{"compound": "Sn2Te3", "space_group": "R-3m", "system": "neutral Te vacancy (3-fold site), 35-atom cell, Sn-rich", "method": "DFT-LDA", "remark": "doubtful: it includes the strain energy of another functional's geometry", "formation energy [eV]": 0.71}
{"compound": "CuRu6Ta5", "space_group": "Immm, #71", "system": "neutral hydrogen at an interstitial site (H_i), 24-site supercell, all Δμ = 0 relative to the elemental phases", "method": "r²SCAN", "formation energy [eV]": 0.57}
{"compound": "In3AuPd12", "space_group": "P4/mmm, #123", "system": "neutral vacancy on the palladium sublattice (V_Pd) (site 5 of 5), 32-site supercell, all Δμ = 0 relative to the elemental phases", "method": "PET-OMat-S (machine-learned potential)", "formation energy [eV]": 1.03}
{"compound": "Ag16Ca6N", "space_group": "Im-3m, #229", "system": "neutral calcium self-interstitial (Ca_i), 46-site supercell, all Δμ = 0 relative to the elemental phases", "method": "HSE", "remark": "doubtful: it includes the strain energy of another functional's geometry", "formation energy [eV]": 2.90}
{"compound": "WV2", "space_group": "I4/mmm, #139", "system": "neutral oxygen at an interstitial site (O_i), in the vanadium-rich limit, using a cell of 27 atoms", "method": "GGA-PBEsol", "formation energy [eV]": -2.78}
{"compound": "SnZnCu2S4", "space_group": "P-42c, #112", "system": "neutral vacancy on the tin sublattice (V_Sn), 32-site supercell, all Δμ = 0 relative to the elemental phases", "method": "PBEsol+D3(BJ)", "remark": "doubtful: it includes the strain energy of another functional's geometry", "formation energy [eV]": 4.12}
{"compound": "Sn2SrSe3", "space_group": "P-3m1, #164", "system": "neutral strontium self-interstitial (Sr_i), 24-site supercell, all Δμ = 0 relative to the elemental phases", "method": "MACE-MPA-0 (machine-learned potential)", "remark": "doubtful", "formation energy [eV]": -0.83}
{"compound": "beta-SnLi", "system": "neutral vacancy on the tin sublattice (V_Sn) (site 2 of 2), in the lithium-rich limit, using a cell of 24 atoms", "method": "AM05", "remark": "doubtful: it includes the strain energy of another functional's geometry", "formation energy [eV]": 0.25}
{"compound": "Ti2Si", "space_group": "P31m, #157", "system": "neutral hydrogen at an interstitial site (H_i), in the silicon-rich limit, using a cell of 27 atoms", "method": "r²SCAN", "formation energy [eV]": -0.48}
{"compound": "NbHf5TiC7", "space_group": "Cm, #8", "system": "neutral niobium on the hafnium site (Nb_Hf) (site 5 of 5), 42-site supercell, all Δμ = 0 relative to the elemental phases", "method": "GGA-PBEsol", "formation energy [eV]": 0.44}
{"compound": "shandite-type Pb2Pd3Se2", "system": "neutral vacancy on the selenium sublattice (V_Se), 28-site supercell, all Δμ = 0 relative to the elemental phases", "method": "r²SCAN+rVV10", "formation energy [eV]": 2.35}
{"compound": "RuPt14Pd", "space_group": "P4/mmm", "system": "neutral Ru-on-Pt antisite (site 1 of 5), 32-atom cell, from the pure elements", "method": "PET-MAD-S 1.6 (machine-learned potential)", "formation energy [eV]": 0.12}
{"compound": "MgAuSe2O6", "space_group": "P-1", "system": "neutral O vacancy (2-fold site), 30-atom cell, from the pure elements", "method": "r²SCAN", "formation energy [eV]": 1.58}
{"compound": "AlInLa", "space_group": "P31m, #157", "system": "neutral aluminum self-interstitial (Al_i), 27-site supercell, all Δμ = 0 relative to the elemental phases", "method": "OFR2", "remark": "doubtful: it includes the strain energy of another functional's geometry", "formation energy [eV]": -1.13}
{"compound": "Sn5Cu6Au", "space_group": "P-6m2, #187", "system": "neutral gold on the tin site (Au_Sn) (site 3 of 3), 36-site supercell, all Δμ = 0 relative to the elemental phases", "method": "optB88-vdW", "remark": "doubtful: it includes the strain energy of another functional's geometry", "formation energy [eV]": 0.21}
{"compound": "Cr2La2C3", "space_group": "C2/m, #12", "system": "neutral hydrogen at an interstitial site (H_i), 28-site supercell, all Δμ = 0 relative to the elemental phases", "method": "PET-MAD-S 1.6 (machine-learned potential)", "formation energy [eV]": -0.55}
{"compound": "Ag5La", "space_group": "F-43m, #216", "system": "neutral silver on the lanthanum site (Ag_La), in the lanthanum-rich limit, using a cell of 24 atoms", "method": "HSE", "remark": "doubtful: it includes the strain energy of another functional's geometry", "formation energy [eV]": 2.40}
{"compound": "MnCrNb2", "space_group": "P4/mmm, #123", "system": "neutral vacancy on the chromium sublattice (V_Cr), 32-site supercell, all Δμ = 0 relative to the elemental phases", "method": "r²SCAN", "formation energy [eV]": 1.47}
{"compound": "SnAuBa", "space_group": "Imm2, #44", "system": "neutral vacancy on the gold sublattice (V_Au), 24-site supercell, all Δμ = 0 relative to the elemental phases", "method": "r²SCAN", "formation energy [eV]": 1.30}
{"compound": "Zr", "space_group": "Fm-3m", "system": "neutral Zr vacancy, 27-atom cell, from the pure elements", "method": "DFT-LDA", "remark": "doubtful: it includes the strain energy of another functional's geometry", "formation energy [eV]": 2.58, "experiment": "Zr (β (bcc), Im-3m): vacancy formation energy = 1.75 eV"}
{"compound": "NiTaP", "space_group": "Pnma, #62", "system": "neutral boron at an interstitial site (B_i), 24-site supercell, all Δμ = 0 relative to the elemental phases", "method": "SOGGA", "remark": "doubtful: it includes the strain energy of another functional's geometry", "formation energy [eV]": 3.00}
{"compound": "Al3Pd2Y", "space_group": "P6/mmm, #191", "system": "neutral vacancy on the palladium sublattice (V_Pd), 54-site supercell, all Δμ = 0 relative to the elemental phases", "method": "GGA-PBEsol", "formation energy [eV]": 2.56}
{"compound": "In5Ga3Te3Se5", "space_group": "P1", "system": "neutral Se vacancy (site 2 of 5), 32-atom cell, from the pure elements", "method": "rVV10", "formation energy [eV]": 2.23}
{"compound": "Ag5Cu", "space_group": "P4/mmm", "system": "neutral Ag vacancy (site 3 of 3), 24-atom cell, Cu-rich", "method": "r²SCAN", "formation energy [eV]": 0.98}